| Formula | Symmetry | System | Functional | Remark | Result |
|---|---|---|---|---|---|
| CaSbO2Cl | P2_1/m | biaxial ε∥ = -1%, (001) plane | r2SCAN | - | strain energy 1.108 meV/atom; average in-plane stress (σxx + σyy)/2 (tensile > 0) -0.934 GPa |
| Cs2Sr2SbAs | P4mm | - | PBEsol | - | Debye characteristic temperature from elastic data 131.1 K |
| Mn-Au compound MnAu2 | I4/mmm | - | MACE-MPA-0 (machine-learned potential) | - | mean atomic volume 17 A^3/atom |
| Ca4Co4BCSi2 | C2/m | - | PET-OMat-S (machine-learned potential) | - | polycrystalline transverse sound velocity 2.922 km s⁻¹; Debye characteristic temperature from elastic data 374.8 K |
| La2Sr2S3OCl2 | Pm | - | PBEsol | - | calculated band gap 2.9 eV |
| Sc-Hf-Cu compound Sc2HfCu2 | P-3m1 | - | LDA | - | mean atomic volume 18 A^3/atom |
| Ca5MgLa4 | P2/m | - | r2SCAN | doubtful: the cell and its end members may not have kept one structure | mixing energy relative to Ca3La2 and Mg3La2 in the R-3m structure 1.359 meV/atom |
| ZnGa2SiAs4 | I-42m | - | HISS | without LO-TO splitting | ω_max(Γ) 410 cm^-1 |
| Nb2AsP | Imm2 | - | r2SCAN | - | density of states within about 0.2 eV of the Fermi energy 0.159 states/eV per atom; ⟨vF⟩ 3.423 10⁵ m/s; Drude ħω_p (rms average over x, y and z) 1.628 eV; mean ρ0 × λ over crystal directions 87.92 10⁻¹⁶ Ω m² |
| Ca2ThS4 (calcium thorium sulfide) | Cmmm | - | PBEsol | - | Debye characteristic temperature from elastic data 284.9 K |
| Sr-In compound Sr3In4 | Immm | - | PET-OMAD-S (machine-learned potential) | - | lowest zone-center optical phonon frequency (negative if imaginary) 42.76 cm^-1 |
| MgCdGe2As4 | I-4 | uniaxial strain ε = +2% along [100] | HSE06 | - | lowest zone-center optical phonon frequency (negative if imaginary) 60.26 cm^-1 |